Li2NbBiO6 (R-3) was studied in DFT (PBEsol), where its cell volume per atom equals 11.2 Å3/atom.
MgZn5O6 (R3) (+2% biaxial strain in the (0001) plane, other dimensions held) was studied in DFT (PBE), where its calculated band gap Eg equals 1.07 eV.